Computed values

Crystal; Case; Functional; Remark; Result
loss of one H atom from adsorbed SiH4 to the surface, forming SiH3* and H*, on Si-terminated MoSi2(112) in the tetragonal phase; -; RPBE//rev-vdW-DF2; not checked against measurements; reaction energy E_rxn, non-interacting separate adsorbates -1.09 eV
pristine Ru(0001); "reaction [C2H5O]* + HfI4 → I* + [C2H5O]HfI3 at a full inhibitor layer of ethanol (bound by EtOH → C2H5O* + ½ H2; 5.7 per nm²), less one molecule per cell,, A = 1.57 nm² per cell"; r2SCAN+rVV10; "not checked against measurements; the separated products may be too high"; reaction energy including product desorption, relative to the separated reactants -1.75 eV
surface reaction H2O_ads + Cl_ads → HCl_ads + OH_ads on Si-terminated TaSi2(10-12); -; RPBE//rev-vdW-DF2; not checked against measurements; reaction energy E_rxn, non-interacting separate adsorbates 0.31 eV
the reaction Cu(cyclo[CH2CH2CHCHCH2CHCHCH])(hfac)* → Cu(hfac)* + cyclo[CH2CH2CHCHCH2CHCHCH]* on Cu(111); hfac: hexafluoroacetylacetonate; r2SCAN+rVV10//rev-vdW-DF2; this method puts whole depositions too far uphill; reaction energy E_rxn, non-interacting separate adsorbates 0.15 eV
a-HfO2 (6.7 OH/nm²); "reaction [C6H5N]H* + Hf(NMe2)4 → [C6H5N]Hf(NMe2)3* + HNMe2 (Hf(NMe2)4 = tetrakis(dimethylamido)hafnium) at a full inhibitor layer of aniline (bound by aniline + OH* → C6H6N* + H2O; 4.2 per nm²), A = 1.19 nm² per cell"; ωB97M-V//r2SCAN+rVV10; "not checked against measurements; one patch of a glass that a learned potential made"; reaction energy including product desorption, relative to the separated reactants 0.80 eV
PO* dissociation to O* and P* on the Al/Sc-terminated Al3Sc(111) surface; -; optB88-vdW//rev-vdW-DF2; not checked against measurements; reaction energy E_rxn, non-interacting separate adsorbates -2.11 eV
reaction Ni(CH3C(CH2)CH3)(tmeda)Cl* → Ni(tmeda)Cl* + CH3C(CH2)CH3* on Al/Ni-terminated NiAl(110); tmeda: tetramethylethylenediamine; RPBE//rev-vdW-DF2; this method puts whole depositions too far uphill; reaction energy E_rxn, non-interacting separate adsorbates -0.42 eV
clean Si(001) 2×1; reaction AsH3(g) → AsH2* + H* (dissociative adsorption) at neighbouring atoms of two dimers in one row (bare Si and bare Si), A = 2.36 nm² per surface cell; HSE06-D3(BJ)//r2SCAN+rVV10; "not checked against measurements; a state with two lone dangling bonds may have a lower, spin-polarized form"; E_rxn (product vs. separated reactants) -2.42 eV
pristine W(110); "reaction [C2H3O2]* + MoOF4 → F* + [C2H3O2]MoOF3* at a full inhibitor layer of acetic acid (bound by AcOH → C2H3O2* + ½ H2; 7.4 per nm²), A = 1.48 nm² per cell"; r2SCAN+rVV10; not checked against measurements; E(adsorbed products) − E(separated reactants) -0.09 eV
the reaction NCCN* → CCN* + N* on Ir(211); -; rev-vdW-DF2; not checked against measurements; reaction energy E_rxn, non-interacting separate adsorbates -0.94 eV
formation of C5H5* and SiCl3* from cyclo[CH(SiCl3)CHCHCHCH]* on IrSi(011) with Si termination (lattice constants b < a < c); -; rev-vdW-DF2; not checked against measurements; reaction energy E_rxn, non-interacting separate adsorbates -0.64 eV
the reaction Ti(N(CH3)2)Cp(NH)* → Ti(N(CH3)2)CpN* + H* on N/Ti-terminated TiN(100); -; RPBE//rev-vdW-DF2; this method puts whole depositions too far uphill; reaction energy E_rxn, non-interacting separate adsorbates 0.90 eV
reaction RhCl3* + Si* → RhCl2* + SiCl* on Si-terminated MnP-type RhSi(011) (axes b < a < c); -; optB88-vdW//rev-vdW-DF2; this method puts whole depositions too far uphill; reaction energy E_rxn, non-interacting separate adsorbates -0.44 eV
reaction AlH(N(CH3)3)* → AlH* + N(CH3)3* on Al-terminated θ-CuAl2(001); -; optB88-vdW//rev-vdW-DF2; this method puts whole depositions too far uphill; reaction energy E_rxn, non-interacting separate adsorbates -0.06 eV
ligand loss from Al(N(CH3)2)2Cl* to give Al(N(CH3)2)Cl* and N(CH3)2* on aluminum-terminated γ-TiAl(110); -; rev-vdW-DF2; this method puts whole depositions too far uphill; reaction energy E_rxn, non-interacting separate adsorbates 0.13 eV
otherwise clean silicon (001)-2×1 surface with one phosphorus atom just beneath the site; reaction H* + H* → H2(g) (recombinative desorption) at the two atoms of one dimer (Si-H and Si-H), A = 2.36 nm² per surface cell; r2SCAN+rVV10; not checked against measurements; "energy of reaction to the separated products 2.15 eV; reaction energy with products still adsorbed 2.08 eV; energy needed to release the adsorbed product into the gas phase 0.07 eV"